When a Cl atom (in AlCl; bonded to Al) of reacted AlCl3 (split into AlCl (on W) and 2 × Cl (on W)) on adsorbate-free W (110) facet (adsorbed at an areal density of 0.88/nm²) is calculated with r2SCAN on r2SCAN+rVV10 geometries (remark: other products may be lower; a charge-transfer final state, so the main line may lie higher), the Cl Bader charge (core-hole state, incl. hole charge) is -0.07 e and the Bader electron gain ΔN of the adsorbate in response to core ionization (overestimates the transferred charge) is 0.91.
When a Cl atom (bonded to 2 Ru and Al of the surface) of reacted SiMe3Cl (split into C2H6Si (on Ru), CH3 (on Ru) and Cl (on Al and Ru)) on pristine RuAl(110) (adsorbed at an areal density of 1.00/nm²) is calculated with r2SCAN on r2SCAN+rVV10 geometries (remark: other products may be lower), the ground-state Bader charge of Cl is -0.63 e, the Cl Bader charge (core-hole state, incl. hole charge) is -0.11 e and the Bader electron gain ΔN of the adsorbate in response to core ionization (overestimates the transferred charge) is 0.56.
When a surface Cl atom (bonded to Ti; level with the surface's top heavy atom; one of 3 alike) of chlorinated rutile TiO2(110), with 2.6 terminal Cl and 2.6 bridging Cl per nm² is calculated with r2SCAN on r2SCAN+rVV10 geometries, the ground-state Bader charge of Cl is -0.49 e, the Cl Bader charge (core-hole state, incl. hole charge) is 0.11 e and the initial-state ΔBE(Cl 2p3/2) range across like atoms (max − min) is 0.17 eV.
When a Cl atom (in Cl4Si2; bonded to Si; one of 2 alike) of reacted Si2Cl6 (split into Cl4Si2 (on Hf and O) and 2 × Cl (on Hf)) on bare monoclinic-phase HfO2 (-111) substrate (adsorbed at an areal density of 0.76/nm²) is calculated with r2SCAN on r2SCAN+rVV10 geometries (remark: other products may be lower), the ground-state Bader charge of Cl is -0.73 e, the Cl Bader charge (core-hole state, incl. hole charge) is 0.03 e and the Bader electron gain ΔN of the adsorbate in response to core ionization (overestimates the transferred charge) is 0.17.
We ran r2SCAN on r2SCAN+rVV10 geometries on a Cl atom (bonded to Si, and to Zn of the surface) of intact adsorbed SiMe3Cl on bare a-InGaZnO4 (adsorbed at an areal density of 0.86/nm²) (remark: one small patch, and a learned potential made the glass; at best metastable, as a reacted form is lower) and found that its ground-state Bader charge of Cl is -0.72 e, its Cl Bader charge (core-hole state, incl. hole charge) is -0.01 e and its Bader electron gain ΔN of the adsorbate in response to core ionization (overestimates the transferred charge) is 0.15.
When a Cl atom (in Cl2Si; bonded to Si; one of 2 alike) of reacted SiCl2 (turned into Cl2HOSi (with OH from the slab, on Si)) on α-cristobalite SiO2(101) surface with 4.9 single silanol groups per nm² (adsorbed at an areal density of 0.61/nm²) is calculated with r2SCAN on r2SCAN+rVV10 geometries (remark: other products may be lower), the ground-state Bader charge of Cl is -0.74 e, the Cl Bader charge (core-hole state, incl. hole charge) is 0.03 e, the Bader electron gain ΔN of the adsorbate in response to core ionization (overestimates the transferred charge) is 0.52 and the initial-state ΔBE(Cl 2p3/2) range across like atoms (max − min) is 0.09 eV.
When a Cl atom (bonded to Si; one of 3 alike) of intact adsorbed SiCl4 on p(2×2)-O/Ir(111) (0.25 ML, fcc hollow) (adsorbed at an areal density of 0.98/nm²) is calculated with r2SCAN on r2SCAN+rVV10 geometries (remark: at best metastable, as a reacted form is lower), the ground-state Bader charge of Cl is -0.71 e, the Cl Bader charge (core-hole state, incl. hole charge) is -0.02 e and the Bader electron gain ΔN of the adsorbate in response to core ionization (overestimates the transferred charge) is 0.39.
We ran r2SCAN on r2SCAN+rVV10 geometries on a Cl atom (bonded to Si) of intact adsorbed SiMe2Cl2 on bare Si(100), with buckled dimers (p(2×2)) (coverage 0.85 per nm²) (remark: at best metastable, as a reacted form is lower) and found that its ground-state Bader charge of Cl is -0.76 e, its Cl Bader charge (core-hole state, incl. hole charge) is 0.02 e and its Bader electron gain ΔN of the adsorbate in response to core ionization (overestimates the transferred charge) is 0.16.
We ran r2SCAN on r2SCAN+rVV10 geometries on a Cl atom (bonded to Al and 2 Ni of the surface) of reacted GaCl3 (split into Cl2Ga (on Al and Ni) and Cl (on Al and Ni)) on pristine NiAl(110) (adsorbed at an areal density of 1.08/nm²) (remark: other products may be lower) and found that its ground-state Bader charge of Cl is -0.71 e, its Cl Bader charge (core-hole state, incl. hole charge) is -0.14 e and its Bader electron gain ΔN of the adsorbate in response to core ionization (overestimates the transferred charge) is 0.49.
We ran r2SCAN on r2SCAN+rVV10 geometries on a Cl atom (bonded to H, and to Mo of the surface) of intact adsorbed HCl on adsorbate-free Mo (110) facet (adsorbed at an areal density of 0.89/nm²) (remark: at best metastable, as a reacted form is lower) and found that its ground-state Bader charge of Cl is -0.38 e, its Cl Bader charge (core-hole state, incl. hole charge) is 0.03 e and its Bader electron gain ΔN of the adsorbate in response to core ionization (overestimates the transferred charge) is 0.66.
When a Cl atom (bonded to 3 Co of the surface; one of 2 alike) of reacted SiCl4 (split into Cl2Si (on Co) and 2 × Cl (on Co)) on adsorbate-free Co (0001) facet (adsorbed at an areal density of 1.19/nm²) is calculated with r2SCAN on r2SCAN+rVV10 geometries (remark: other products may be lower), the ground-state Bader charge of Cl is -0.53 e, the Cl Bader charge (core-hole state, incl. hole charge) is -0.04 e, the Bader electron gain ΔN of the adsorbate in response to core ionization (overestimates the transferred charge) is 0.60 and the initial-state ΔBE(Cl 2p3/2) range across like atoms (max − min) is 0.10 eV.
We ran r2SCAN on r2SCAN+rVV10 geometries on a Cl atom (in Cl3Si; bonded to Si; one of 3 alike) of the adsorbed product of the step N-H* + SiCl4 → N-SiCl3* + HCl on Si3N4(0001) (β phase, NH2: 6.0 nm⁻², NH: 6.0 nm⁻²) (adsorbed at an areal density of 0.67/nm²) (remark: the product may have lower forms) and found that its ground-state Bader charge of Cl is -0.76 e, its Cl Bader charge (core-hole state, incl. hole charge) is 0.02 e and its Bader electron gain ΔN of the adsorbate in response to core ionization (overestimates the transferred charge) is 0.13.
When a Cl atom (bonded to Al; one of 4 alike) of gaseous aluminium trichloride dimer (Al2Cl6) (isolated gas-phase molecule) is calculated with r2SCAN on r2SCAN+rVV10 geometries, the ground-state Bader charge of Cl is -0.78 e and the Cl Bader charge (core-hole state, incl. hole charge) is 0.05 e.
When a Cl atom (bonded to Si; one of 2 alike) of intact adsorbed SiH2Cl2 on adsorbate-free Cu (111) facet (adsorbed at an areal density of 1.14/nm²) is calculated with r2SCAN on r2SCAN+rVV10 geometries, the ground-state Bader charge of Cl is -0.74 e, the Cl Bader charge (core-hole state, incl. hole charge) is -0.07 e and the Bader electron gain ΔN of the adsorbate in response to core ionization (overestimates the transferred charge) is 0.61.
We ran r2SCAN on r2SCAN+rVV10 geometries on a Cl atom (bonded to Hf, and to Ga of the surface; one of 2 alike) of intact adsorbed HfCl4 on pristine GaAs(110) (adsorbed at an areal density of 0.74/nm²) and found that its ground-state Bader charge of Cl is -0.66 e, its Cl Bader charge (core-hole state, incl. hole charge) is 0.01 e and its Bader electron gain ΔN of the adsorbate in response to core ionization (overestimates the transferred charge) is 0.24.
We ran r2SCAN on r2SCAN+rVV10 geometries on a Cl atom (bonded to Al of the surface) of reacted HCl (split into Cl (on Al) and H (on N)) on pristine AlN(10-10) (adsorbed at an areal density of 1.08/nm²) (remark: other products may be lower) and found that its ground-state Bader charge of Cl is -0.83 e, its Cl Bader charge (core-hole state, incl. hole charge) is 0.01 e and its Bader electron gain ΔN of the adsorbate in response to core ionization (overestimates the transferred charge) is 0.16.
We ran r2SCAN on r2SCAN+rVV10 geometries on a Cl atom (bonded to 3 Rh of the surface) of reacted AlCl3 (split into AlCl2 (on Rh) and Cl (on Rh)) on adsorbate-free Rh (111) facet (adsorbed at an areal density of 1.01/nm²) (remark: other products may be lower) and found that its ground-state Bader charge of Cl is -0.39 e, its Cl Bader charge (core-hole state, incl. hole charge) is -0.01 e and its Bader electron gain ΔN of the adsorbate in response to core ionization (overestimates the transferred charge) is 0.66.
When Cl trapped at a vacancy of Ti in cubic titanium(III) nitride (Fm-3m) (Cl coordinated by 6 N and 4 Ti) is calculated with r2SCAN meta-GGA, the net Bader charge of chlorine is -0.53 e and the volume of the Cl atom's Bader basin is 13.8 Å^3.
When a Cl atom (bonded to Si, and to Ru of the surface; one of 2 alike) of intact adsorbed Si2Cl6 on bare Ru(0001) (coverage 0.99 per nm²) is calculated with r2SCAN on r2SCAN+rVV10 geometries (remark: at best metastable, as a reacted form is lower), the ground-state Bader charge of Cl is -0.73 e, the Cl Bader charge (core-hole state, incl. hole charge) is -0.15 e and the Bader electron gain ΔN of the adsorbate in response to core ionization (overestimates the transferred charge) is 0.61.
When a single Cl atom inserted into amorphous Ti37Al27C36 (in one cell, at the highest saddle of the easiest endless path, with nearby atoms Al 2.22, Al 2.26, Ti 2.35, Al 2.54 Å away) is calculated with r2SCAN meta-GGA (remark: a learned potential made the glass), the Bader effective charge of Cl is -1.26 e, the approximate volume change per added Cl atom is 16.0 Å^3 and the max. displacement u_max of the host atoms (reached by Al) is 0.79 angstrom.
When a Cl atom (bonded to Si of the surface) of reacted ClF3 (split into Cl (on Si) and 3 × F (on Si)) on hydrogen-passivated Si0.5Ge0.5(100)-2×1 surface (one H on each dimer atom) (adsorbed at an areal density of 0.82/nm²) is calculated with r2SCAN on r2SCAN+rVV10 geometries (remark: one random arrangement of the alloy; other products may be lower), the ground-state Bader charge of Cl is -0.74 e, the Cl Bader charge (core-hole state, incl. hole charge) is -0.01 e and the Bader electron gain ΔN of the adsorbate in response to core ionization (overestimates the transferred charge) is 0.28.
When a Cl atom (bonded to Nb; one of 5 alike) of intact adsorbed NbCl5 on amorphous Al2O3 with 7.2 OH groups/nm² (adsorbed at an areal density of 0.90/nm²) is calculated with r2SCAN on r2SCAN+rVV10 geometries (remark: one small patch, and a learned potential made the glass; the surface is metastable, as it has a lower form), the ground-state Bader charge of Cl is -0.51 e, the Cl Bader charge (core-hole state, incl. hole charge) is 0.09 e, the Bader electron gain ΔN of the adsorbate in response to core ionization (overestimates the transferred charge) is 0.14 and the initial-state ΔBE(Cl 2p3/2) range across like atoms (max − min) is 0.39 eV.
When a Cl atom (in Cl4W; bonded to W, and to Ni of the surface; one of 2 alike) of reacted WCl6 (split into Cl4W (on Ni and Si) and 2 × Cl (on Si)) on clean NiSi(010) (Pnma setting, b the shortest axis) (adsorbed at an areal density of 0.89/nm²) is calculated with r2SCAN on r2SCAN+rVV10 geometries (remark: the thin slab distorts; the surface is metastable, as it has a lower form; other products may be lower), the ground-state Bader charge of Cl is -0.53 e, the Cl Bader charge (core-hole state, incl. hole charge) is -0.01 e, the Bader electron gain ΔN of the adsorbate in response to core ionization (overestimates the transferred charge) is 0.74 and the initial-state ΔBE(Cl 2p3/2) range across like atoms (max − min) is 0.24 eV.
We ran r2SCAN meta-GGA on a single Cl atom inserted into amorphous Ta36Si14N50 (in one cell, at the most stable site, with nearby atoms Ta 2.52, Ta 2.54, Ta 2.75, N 2.84, Ta 2.86, N 2.87, N 2.88 Å away) (remark: a most stable site has a host atom moved to another place, and a lower one may have been missed; a learned potential made the glass) and found that its Bader effective charge of Cl is -0.71 e, its approximate volume change per added Cl atom is 18.0 Å^3 and its max. displacement u_max of the host atoms (reached by N) is 2.55 angstrom.
When Cl interstitial migration in tetragonal copper dialuminide (I4/mcm) (highest-energy transition state of 3D migration, Cl with 2 Al and 2 Cu neighbors, host Al off-site) is calculated with r2SCAN meta-GGA, the net Bader charge of chlorine is -1.10 e and the volume of the Cl atom's Bader basin is 17.8 Å^3.
When a Cl atom (bonded to Si, and to Mg of the surface; Cl-Si 2.27 Å, Cl-surface Mg 2.55 Å; one of 2 alike) of intact adsorbed Si2Cl6 on pristine MgO(100) (adsorbed at an areal density of 0.71/nm²) is calculated with r2SCAN on r2SCAN+rVV10 geometries (remark: a bond of the surface opens), the ground-state Bader charge of Cl is -0.77 e, the Cl Bader charge (core-hole state, incl. hole charge) is -0.04 e and the Bader electron gain ΔN of the adsorbate in response to core ionization (overestimates the transferred charge) is 0.12.
When a Cl atom (bonded to Hf; one of 2 alike) of intact adsorbed HfCl4 on bare CoSi2(111) slab whose topmost trilayer is Si–Co–Si (adsorbed at an areal density of 0.91/nm²) is calculated with r2SCAN on r2SCAN+rVV10 geometries (remark: at best metastable, as a reacted form is lower), the ground-state Bader charge of Cl is -0.61 e, the Cl Bader charge (core-hole state, incl. hole charge) is 0.04 e, the Bader electron gain ΔN of the adsorbate in response to core ionization (overestimates the transferred charge) is 0.56 and the initial-state ΔBE(Cl 2p3/2) range across like atoms (max − min) is 0.31 eV.
We ran r2SCAN on r2SCAN+rVV10 geometries on a Cl atom (bonded to 3 In of the surface) of the adsorbed product of the step MoO2Cl2 → MoO2Cl* + Cl* on bare (111) surface of cubic bixbyite In2O3 (adsorbed at an areal density of 0.56/nm²) (remark: the product may have lower forms) and found that its ground-state Bader charge of Cl is -0.62 e, its Cl Bader charge (core-hole state, incl. hole charge) is 0.03 e and its Bader electron gain ΔN of the adsorbate in response to core ionization (overestimates the transferred charge) is 0.30.
We ran r2SCAN on r2SCAN+rVV10 geometries on a Cl atom (bonded to Mo, and to Zr of the surface; accepting an H bond from O) of intact adsorbed MoO2Cl2 on OH-terminated m-ZrO2(-111) (4.5 bridging OH nm⁻²) (adsorbed at an areal density of 0.75/nm²) (remark: a bond of the surface opens) and found that its ground-state Bader charge of Cl is -0.67 e, its Cl Bader charge (core-hole state, incl. hole charge) is 0.02 e and its Bader electron gain ΔN of the adsorbate in response to core ionization (overestimates the transferred charge) is 0.21.
When a single Cl atom inserted into amorphous MoN (in one cell, at the most stable site, with nearby atoms Mo 2.45, Mo 2.46, Mo 2.52, Mo 2.63, N 2.67, N 2.67 Å away) is calculated with r2SCAN meta-GGA (remark: a most stable site has a host atom moved to another place, and a lower one may have been missed; a learned potential made the glass), the Bader effective charge of Cl is -0.66 e, the approximate volume change per added Cl atom is 8.2 Å^3 and the max. displacement u_max of the host atoms (reached by N) is 2.93 angstrom.
We ran r2SCAN meta-GGA on Cl trapped at a vacancy of Ta in hexagonal tantalum(III) nitride (P-62m) (lowest-energy Ta site, Cl coordinated by 1 Ta and 6 N) and found that its net Bader charge of chlorine is -0.57 e and its volume of the Cl atom's Bader basin is 17.0 Å^3.
We ran r2SCAN meta-GGA on Cl trapped at a vacancy of Pt in cubic platinum dialuminide (Fm-3m) (chlorine with 8 Al in its first coordination shell) and found that its net Bader charge of chlorine is -1.07 e and its volume of the Cl atom's Bader basin is 25.9 Å^3.